Simulation summary

Crystal & Symmetry & System & Functional & Remark & Result \\
\hline
thermal ALD of RuSi on Ru/Si-terminated CsCl-type RuSi(110) from Ru(C6H6)(chd), then SiH2Cl2 & - & doses: 10 Pa for 2 s then 100 Pa for 10 s, with 5 s purges, chd: 1,3-cyclohexadiene & a mean-field microkinetic model on r²SCAN+rVV10//rev-vdW-DF2 (worse than guessing on published processes) & this model missed its lab check; growth from the precursor alone may be false; the model has no sink for the precursor's carbon, so any that stays limits growth; some by-products' volatility is assumed; no growth of RuSi, with solid C favoured; that may be false, as this functional puts deposition too far uphill; not yet steady & net Ru growth per cycle (100 °C) 0.00 atoms/nm²; net Si growth per cycle (100 °C) 0.0067 atoms/nm² \\
GaN(0001) surface with 3/4 ML OH and 1/4 ML H$_{2}$O atop Ga, after substitution of F for 8.6 OH per nm² & - & in-plane supercell area: 1.05 nm2 & r²SCAN+rVV10 & from a provisional projection; the polar slab has an unscreened field; the starting surface has a lower form & mean F-Ga ICOHP (added F bonded to 1 Ga) -6.81 eV; mean F-Ga bond order ICOBI (added F bonded to 1 Ga) 0.62 \\
bare W(110) & - & Mo atom (in Cl2MoO; bonded to O and 2 Cl, and to 2 W of the surface) of the adsorbed product of the step MoO2Cl2 → MoOCl2* + O*, coverage 0.88 per nm² & RPBE ΔSCF on r²SCAN+rVV10 geometries & not checked against measurements; the product may have lower forms; less sure for a transition metal in a compound & core-level Mo 3d5/2 binding-energy shift (relative to Mo bonded to 2 O and 2 Cl in gaseous MoO2Cl2, after adding the adsorbate-free surface's work function) -6.55 eV \\
vacuum-separated Hf$_{0.5}$Zr$_{0.5}$O$_{2}$ (111) slab containing 5 cation planes and constructed from the non-centrosymmetric orthorhombic structure (space group Pca2_1) & - & polar axis c, Hf and Zr in alternate planes, with 1 × (O replaced by N on the positive face and O replaced by F on the negative face) per 45 Å² cell & r²SCAN+rVV10 & not checked against measurements & polar displacement in the film's middle as a share of the bulk's (along the bulk's direction) 102 %; polar displacement of the cations relative to the anions in the film's middle (in-plane magnitude) 0.234 Å; polar displacement of the cations relative to the anions in the film's middle (toward the positive face) 0.178 Å \\
reaction Al(acac)(CH3)* → Al(CH3)* + acac* on Al-terminated RuAl(100) & - & acac: acetylacetonate & rev-vdW-DF2 & - & Al-O distance in the transition state (breaking bond) 3.28 Å; magnitude of the transition state's imaginary frequency (rigid slab) 38 cm-1; net Bader charge on the adsorbate in the transition state -1.44 e; zero-point correction to the forward barrier -0.06 eV \\
the aqueous cleavage of the Y-O bond of YCl2(H2O)-OY(OH)2(H2O) (a cluster model of Y2O3) by HF2⁻ & - & 3 further explicit waters, etchant at 1 mol/L, a path on which the metal first binds the new group & B3LYP-D4/C-PCM & this method missed its lab check; the metal has fewer neighbors than in many solids, so may react far more easily than its film; the metal may hold too few waters; ωB97M-V's barriers on metals are below measured ones; forms with a further bridge, which can be much lower, were left out & Gibbs energy rise at 25 °C (between the two points that set ωB97M-V's barrier) 44.8 kJ/mol \\
Y,Si-codoped t-ZrO$_{2}$ (P42/nmc) with 12.5% Y and 6.25% Si on the cation sublattice and 3.12% of O sites vacant for charge compensation & - & fully relaxed, single Zr$_{26}$Y$_{4}$Si$_{2}$O$_{62}$ SQS & HSE06 on r²SCAN+rVV10 geometries & not checked against measurements & theoretical band gap (counting any defect levels) 5.5 eV \\
Si-H cleavage by H2O(l) in SiH$_{2}$F-H & - & associative mechanism, in pure water, 3 extra water molecules treated explicitly & PBE0-D3(BJ)/SMD//B3LYP-D4 & this method missed its lab check; in ωB97M-V/SMD it lies below a neighboring minimum, so is no barrier from that side & Gibbs energy of the second transition state relative to the separated reactants (2 H transfers, 25 °C) 50.9 kJ/mol \\
amorphous Ga2O3 & - & O atom (neighbours Ga at 1.90 Å (which has 5 O), Ga at 1.93 Å (5 O), Ga at 2.00 Å (5 O)), defect-free, quenched sample 1, 1 eV broadening, energy scale calibrated to ZnO's measured peak & r²SCAN with a full core hole & such values missed their lab check; a learned potential made the glass & onset of the O K-edge absorption (where the cross-section reaches 0.25 Mb) 532.42 eV; centroid of the O K-edge absorption (over 528 to 548 eV) 538.69 eV; peak energy of the O K-edge absorption (1st of 4 peaks) 534.2 eV; peak energy of the O K-edge absorption (2nd of 4 peaks) 538.6 eV; peak energy of the O K-edge absorption (3rd of 4 peaks) 542.5 eV; peak energy of the O K-edge absorption (4th of 4 peaks) 547.1 eV \\
(0001) surface of β-Si$_{3}$N$_{4}$ bearing 6.0 NH$_{2}$ and 6.0 NH per nm², after 6.0 NH$_{2}$ per nm² were replaced by Br & - & reaction NH2(surface) + 1/2 Br2(g) → Br(surface) + 1/2 N2(g) + H2(g), in-plane supercell area: 1.50 nm2 & RPBE//r²SCAN+rVV10 & not checked against measurements & mean reaction energy (from zero up to this coverage) 0.07 eV \\
SiMe2(NMe2)2 adsorbed on TiN(111), with a full layer of O in the places of the next N, and H on one O in three & - & coverage 1.08 per nm², intact & r²SCAN+rVV10 & an idealized termination; at best metastable, as a reacted form is lower in r2SCAN+rVV10 & net Bader charge on the adsorbate 0.12 e; work function change on adsorption -0.63 eV \\
polar orthorhombic (Pca21) Hf0.5Zr0.5O2 with Ge on 6.25% of the cation sites & - & (001) film at +2% biaxial strain, one quasi-random Hf15Zr15Ge2O64 cell & r²SCAN+rVV10 & not checked against measurements & mean static permittivity (at fixed strain) 27.5; static permittivity normal to the film (at fixed strain) 29.4; mean optical permittivity 4.82; static permittivity along the long axis a (at fixed strain) 20.2; static permittivity along b (at fixed strain) 32.8; static permittivity along the polar axis c (at fixed strain) 29.4 \\
InGaZnO$_{4}$ quenched into the amorphous state at 3 K ps⁻¹ & - & In atom (neighbours O at 2.07, 2.19, 2.22, 2.29 and 2.38 Å; nearest metal Ga at 2.84 Å; 1.95 Å from the defect) with the most spin in its sphere at an O vacancy (charge +1; the missing O was bonded to 1 In, 1 Ga and 1 Zn; nearest metals Ga at 1.6 Å, Zn at 1.8 Å, In at 2.0 Å, Zn at 3.4 Å and In at 3.4 Å) & LAK on r²SCAN geometries & a learned potential made the glass; this form is never the stable one in HSE06 & net s spin on the atom (in its PAW sphere) 0.082 electrons; net p spin on the atom (in its PAW sphere) 0.058 electrons; net d spin on the atom (in its PAW sphere) 0.007 electrons \\
SiHOC(CH3)(CHC(CH3)(O)) adsorbed on Sc/Si-terminated ScSi(010) (axes c < a < b) & - & - & optB88-vdW//rev-vdW-DF2 & the same calculation in rev-vdW-DF2 missed its lab check; the program warned about an electronic state & formation energy (against CH4(g), H2O(g), SiH4(g) and H2(g)) 1.72 eV \\
defect-free freestanding 1H-WS$_{2}$ monolayer with one F atom on it & - & atom at the site where it lands & RPBE-D3(0) on r²SCAN+rVV10 geometries & - & net spin moment 1 μB \\
TS for O penetration into the Al/Ir-terminated IrAl(110) surface & - & adsorbed oxygen at 9.8 atoms per nm² (5 per cell), only the most loosely bound atom going subsurface, between its most favorable sites on the surface and at most 2.15 Å below it & rev-vdW-DF2 & the saddle leads to a state with another adatom moved & vibrational frequency of O in the fixed host (lower of two modes across the path) 498 cm⁻¹; vibrational frequency of O in the fixed host (higher of two modes across the path) 733 cm⁻¹ \\
α-quartz SiO$_{2}$ & P3$_{2}$21 & interstitial Na atom, charge 0, spin 1/2, about C1 symmetry, nucleus: O with 2 Si at 1.60 to 1.61 Å, 3.73 Å from the atom with the most spin & PBEsol on HSE06 geometries & this charge is never the stable one & isotropic ¹⁷O hyperfine coupling a -14.1 MHz; axial ¹⁷O hyperfine coupling b (A∥ = a + 2b) -0.83 MHz; quadrupole coupling eQVzz/h of ¹⁷O -5.25 MHz; net spin on the atom (in its Voronoi cell) 0.028 electrons \\
cyclo[CH(CH2CH3)CH2CH2CH2CH2CH2] adsorbed on Ru(10-15) & - & - & detailed balance with unit sticking on rev-vdW-DF2 & this method missed its lab check on binding energies & log10 of the desorption rate constant in s⁻¹ (200 °C) 4.8; log10 of the desorption rate constant in s⁻¹ (300 °C) 7.0; log10 of the desorption rate constant in s⁻¹ (400 °C) 8.4 \\
MeSH adsorbed on hydroxylated monoclinic ZrO2(-111), with 4.5 bridging OH per nm² & - & 0.75 intact molecules per nm² & r²SCAN+rVV10 & not checked against measurements; at best metastable, as a reacted form is lower in r2SCAN+rVV10 & adsorption energy (negative if bound) -0.88 eV \\
amorphous In-Zn oxide (In:Zn = 2:1) & - & O atom (bonded to 2 In and 2 Zn; 2.80 Å from the defect) at an O vacancy holding one H (charge +1; as H on metal; the missing O was bonded to 2 In and 2 Zn; nearest metals In at 2.1 Å, Zn at 2.2 Å, Zn at 2.6 Å, In at 2.6 Å and Zn at 3.3 Å) & r2SCAN meta-GGA & such values missed their lab check; a learned potential made the glass & quadrupole coupling C_Q of ¹⁷O -2.50 MHz; field-gradient asymmetry η 0.71 \\
amorphous mixed oxide of indium, gallium and zinc in the atomic proportions 2:2:1 & - & In atom (bonded to 6 O at 2.05 to 2.31 Å), defect-free, melt-quenched sample 2 & LAK on r²SCAN geometries & such values missed their lab check, which had only other elements; a learned potential made the glass & quadrupole coupling C_Q of ¹¹⁵In 182 MHz \\
one chlorine atom incorporated substitutionally on the silicon sublattice of tetragonal MoSi$_{2}$ at 4.5 Å below the Mo/Si-terminated (110) surface & - & - & BEEF-vdW on rescaled rev-vdW-DF2 geometries & the same calculation in rev-vdW-DF2 missed its lab check on pure metals & substitution energy (Cl taken from gaseous HCl minus ½ H2, Si returned to solid Si) 4.24 eV \\
bare Si0.5Ge0.5(100), with buckled dimers (p(2×2)) & - & etch step (*Ge)2(*SiBr)GeBr → (*Ge)2GeBr2 + *Si (Br moving from its neighbour; once the site has reacted with 1 Br2), in-plane supercell area: 1.22 nm2 & rev-vdW-DF2//r²SCAN+rVV10 & r2SCAN+rVV10 missed its lab check on barriers; a higher saddle may lie on the way; one random arrangement of the alloy; other bonds change too; the saddle covers only a later part of the step & activation barrier 0.41 eV \\
TaAl3 & I4/mmm & D022 structure, in shear on (010) along [100], other stresses relaxed & r2SCAN meta-GGA & - & volume change (at 21% shear strain) 4.7 %; volume change (at 24.5% shear strain) 6.1 %; volume change (at 28% shear strain) 7.7 %; volume change (at 31.5% shear strain) 9.3 % \\